First-principles data

1. a single Pt adatom on Ni(110): transition-state theory on r²SCAN+rVV10 with RPBE's prefactor (remark: this method missed its lab check on barriers; the prefactor is assumed, and may be tenfold off) rate constant kex(25 °C) per path for exchange with a surface atom 3000 s⁻¹, rate constant kex(100 °C) per path for exchange with a surface atom 170000 s⁻¹, rate constant kex(250 °C) per path for exchange with a surface atom 1.6e+07 s⁻¹, rate constant kex(400 °C) per path for exchange with a surface atom 2.1e+08 s⁻¹
2. gas-phase reaction RhClF5 + HCl → RhCl2F4 + HF: transition-state theory with Eckart tunneling on CCSD(T)//ωB97X-D3(BJ) (remark: the same calculation in ωB97M-V missed its lab check on rates; in ωB97M-V at 300 °C it's limited by collisions, so only an upper bound; overstated, as the saddle lies below the reactants; another path may be far faster; its basis overbinds saddles with such heavy atoms, so the barrier is probably too low) log10 k_HPL at 100 °C (k in cm³/molecule/s) -9.6, log10 k_HPL at 200 °C (k in cm³/molecule/s) -9.9, log10 k_HPL at 300 °C (k in cm³/molecule/s) -10.2, log10 k_HPL at 400 °C (k in cm³/molecule/s) -10.4
3. cubic Y2O3 (Ia-3), Y-site Ca, Y site, CN = 6 (O), d_avg = 2.28 Å, M = 2 μB (q = +1), 1 μB (q = 0): HISS (remark: the same atoms are lower as another defect; the host also self-traps holes; such values missed their lab check) E_opt (vertical), hole photoionization to the valence band from charge +1 2.36 eV
4. GaN, vacancy on the Ga sublattice adjacent to Ga-site Zn, net magnetization 2 μB (q = -2), 1 μB (q = -3), metastable geometry for q = -3: DD-r²SCAN (remark: the pair isn't bound at some charges; such values missed their lab check) vertical transition energy for radiative electron capture, initial charge state -2 0.50 eV, vertical electron photoionization energy of the defect in charge state -3 1.78 eV, Eem^vert (h⁺ capture, initial q = -3) 1.91 eV, E_opt (vertical), hole photoionization to the valence band from charge -2 3.19 eV
5. interstitial H in the near-interface region of the HfO2/GaAs(110) system, 5.4 Å into the amorphous HfO2 from interface 1, the upper (110) face of GaAs against HfO2, bonded to 1 O at charge +1, bonded to 2 Hf at charge -1: HSE06 (remark: one site in one model; this method missed its lab check; includes rebonding) mass-weighted structural difference between the equilibrium geometries in charge states +1 and -1 21.2 amu^½ Å
6. amorphous InGaZn4O7 with an amorphous HfO2 overlayer, added Al atom (bonded to 4 O at 1.74 to 1.82 Å; 2.3 Å into the amorphous InGaZn4O7 from the interface) at Al on Zn's site with added H (charge +2; 3.6 Å into the amorphous InGaZn4O7 from the interface) in a stack: HSE06 ΔSCF (remark: atoms' shifts narrowly missed their lab check; one small model of the interface) Al 2p core level to amorphous InGaZn4O7 VBM energy separation (calibrated to one measured peak) 72.00 eV
7. adsorbed SiCl3OCH(CH3)2 splitting into adsorbed CH3CH(CH3)O and SiCl3 on the C54-TiSi2(131) slab (Si/Ti-terminated, axes a < b < c): RPBE//rev-vdW-DF2 (remark: not checked against measurements) ΔE of reaction with adsorbates at infinite separation -1.91 eV
8. amorphous In-Ga-Zn oxide (In:Ga:Zn = 4:2:3), hydroxyl's O at interstitial H (charge -1; with two electrons trapped on metals): r²SCAN ΔSCF (remark: a learned potential made the glass; most sites may ionize in a larger cell; some sites include a lasting rearrangement of the glass; most sites are probably less stable than at charge +1) 1σ spread of the O 1s core-level binding-energy shift over 24 sites 0.43 eV
9. SH/H-terminated Ge(100)-(2×1) (one of each per dimer, all SH on the same side of the dimer row), band of the antisymmetric C-H stretch of CH3 bonded to N (the higher in wavenumber of 2 such; 3 modes per cell) at the reacting site after the step S-H* + Hf(NMe2)4 → S-Hf(NMe2)3* + HNMe2, lateral cell size 1.3 nm²: PBEsol (remark: the product may have lower forms) bond length averaged over the stretching bonds 1.103 angstrom
10. In-Ga-Zn oxide (amorphous, 10:1:1 metal atomic ratio), O atom (bonded to 3 In; 3.55 Å from the defect) at an O vacancy holding two H (charge +2; as one H on metal and a hydroxyl; the missing O was bonded to 3 In and 1 Ga; nearest metals Ga at 1.8 Å, In at 2.2 Å, In at 2.5 Å, In at 2.8 Å and In at 3.6 Å): r2SCAN (remark: such values missed their lab check; a learned potential made the glass; includes a lasting rearrangement of the glass) ¹⁷O quadrupole coupling constant (C_Q) 3.64 MHz, EFG asymmetry parameter η 0.86
11. monoclinic HfO2(001) slab confined between the (001) faces of two Ti3AlC electrodes, O atom (bonded to 2 Hf at 2.01 to 2.02 Å and 1 Ti at 2.11 Å; 2.9 Å from the defect's centre; 2.1 Å into the monoclinic HfO2(001) from the electrode's outer plane) at interstitial B (0.6 Å outside the electrode's outer plane) in a stack: r2SCAN (remark: one small model of the interface; the stack's own moments are left out) ground-state Bader charge of O -1.34 e, change in the atom's electron count on creating its core hole, for bands within about 1 eV of the Fermi level -0.01
12. t-HfO2, Hf-site Co: DD-RSH-CAM (remark: less sure for a partly filled d or f shell; this method missed its lab check) (4+/-) transition level above the valence band 2.15 eV, (4+/-) transition level below the conduction band 5.20 eV, (-/2-) double acceptor level above the valence band 2.67 eV, (-/2-) double acceptor level below the conduction band 4.68 eV, (2-/3-) triple acceptor level above the valence band 6.51 eV, (2-/3-) triple acceptor level below the conduction band 0.84 eV